Simulation summary

r2SCAN+rVV10 predicts that Bi3 Pd1 Sr1 (Pmn2₁, no. 31) has an optical reflectivity R at 450 nm of 52 %, an optical reflectivity R at 550 nm of 53 %, an optical reflectivity R at 633 nm of 54 % and an optical reflectivity R at 650 nm of 54 %. r2SCAN meta-GGA gives Ba2 Ga5 Sn3 (C2/c, no. 15) an average atomic basin volume of barium from Bader analysis of 27.9 Å^3, an average atomic basin volume of gallium from Bader analysis of 22.7 Å^3 and an average atomic basin volume of tin from Bader analysis of 30.6 Å^3. r2SCAN meta-GGA gives TiVGa (P4/nmm) a 4p-projected electron count per Ga site in the occupied bands of 2.5 and a Ga 4p-band center vs. EF (occupied states) of -2.95 eV. r2SCAN+U gives CsVMo2O8 (P-3m1) a 5p-projected electron count per Cs site in the occupied bands of 6.0, an occupied Cs 5p band center relative to the valence band maximum of -7.48 eV, a 3d-projected electron count per V site in the occupied bands of 3.0, an occupied V 3d band center relative to the valence band maximum of -2.45 eV, a 4d-projected electron count per Mo site in the occupied bands of 3.4 and an occupied Mo 4d band center relative to the valence band maximum of -5.43 eV. r2SCAN meta-GGA predicts that B2 PdBe (Pm-3m) has a ħω_p of 7.35 eV, a square root of the mean-square Fermi velocity of 6.76 ×10⁵ m/s and a ρ·λ of 7.88 ×10⁻¹⁶ Ω m². r2SCAN meta-GGA predicts that ScMoC2 (P63/mmc) has a bulk modulus of 255 GPa. r2SCAN+rVV10 gives Br6 Pb4 Te1 (Cm, no. 8) a 6s-projected electron count per Pb site in the occupied bands of 2.0, an occupied Pb 6s band center relative to the valence band maximum of -7.19 eV, a 6p-projected electron count per Pb site in the occupied bands of 1.5, a 5s-projected electron count per Te site in the occupied bands of 1.8, an occupied Te 5s band center relative to the valence band maximum of -9.71 eV and a 5p-projected electron count per Te site in the occupied bands of 4.4. r2SCAN shifted to the HSE06 gap gives Ag2 Np1 O4 (C2/m, no. 12) a zero-frequency electronic refractive index of 2.41, a high-frequency dielectric constant of 5.81, an index of refraction at 589 nm of 2.63, a birefringence Δn at long wavelengths of 0.229, a birefringence value (Δn) at λ = 589 nm of 0.337 and an absorption threshold for vertical transitions at α = 1 μm⁻¹ of 2.59 eV. r2SCAN meta-GGA predicts that Al1 Fe4 Ge1 (C2/m, no. 12) has a ΔEf of -0.11 eV per atom. r2SCAN meta-GGA predicts that Ru5 Sc4 Ti1 (P4/mmm, no. 123) has a maximum ρλ over the transport axes of 9.91 ×10⁻¹⁶ Ω m². r2SCAN meta-GGA predicts that Bi1 Ga2 Y1 (P4/mmm, no. 123) has a CIE 1976 lightness of 88, an a* value of 0.00, a colour coordinate b* of 3 and a chroma C* of 3. r2SCAN meta-GGA predicts that Ca1 Hg3 (P6₃/mmc, no. 194) has a shear modulus μ of 9.3 GPa, an elastic modulus of 26.0 GPa, a Poisson's coefficient ν of 0.40, a ρ_calc of 10.9 g/cm^3, a bulk modulus of 43.7 GPa and an A^U of 2.0. r2SCAN+U+rVV10 predicts that MnCl3 (P-1) has a V/N of 23.1 Å³ per atom. r2SCAN+rVV10 gives Ba1 S2 (I4/mcm, no. 140) an electron effective mass for density of states calculations of 1.6 m_0, a NC (300 K) of 5e+19 per cm³, a splitting between the lowest and second-lowest conduction bands of 0.27 eV, a hole mass of 0.63 m_0, an effective hole mass for density of states calculations of 0.81 m_0 and a valence band effective density of states Nv at 300 K of 1.8e+19 per cm³. HSE06 hybrid DFT gives Ag1 Cl3 Na1 Tl1 (P2₁/m, no. 11) a calculated minimum direct band gap of 3.43 eV, a calculated band gap with SOC of 3.38 eV and a calculated lowest direct bandgap including spin-orbit interaction of 3.38 eV. r2SCAN+rVV10 shifted to the HSE06 gap predicts that Ac2 Pr1 Rb3 Se6 (C2/m, no. 12) (remark: 4f levels left out) has an absorption threshold for vertical transitions at α = 1 μm⁻¹ of 3.34 eV, a calculated absorption onset energy minus bandgap of 0.29 eV, an absorption threshold for vertical transitions at α = 10 μm⁻¹ of 3.48 eV, a direct absorption coefficient at 589 nm of 0.00 per μm and a limiting efficiency of a 0.5-micrometre-thick solar cell based on the direct absorption spectrum of 2.1 %.